| Formula | Case | Theory | Remark | Minimum Rh–Rh bond length [angstrom] | Maximum Rh–Rh bond length [angstrom] | d(Rh–Cl_ads) [angstrom] |
|---|---|---|---|---|---|---|
| bare Rh(111) slab | surface Rh atom (bonded to 9 Rh, and to Cl of the adsorbate; level with the adsorbate-free surface's top heavy atom; one of 6 alike) beside intact adsorbed MoOCl4, coverage 1.01 per nm² | r²SCAN+rVV10 | at best metastable, as a reacted form is lower | 2.64 | 2.72 | 2.47 |